{"formula": "TlPS₃(110) surface", "sg": "Immm, #71", "case": "10.2 Å film", "xc": "PBEsol", "electron affinity (EA) [eV]": 4.00}
{"formula": "Cd₂HgTe₃", "sg": "C2, #5", "case": "substitutional vanadium on the Cd site, 12.5% V", "xc": "LMBJ", "net spin magnetic moment per cell [μB]": 3, "maximum site-projected spin moment [μB]": 2.437}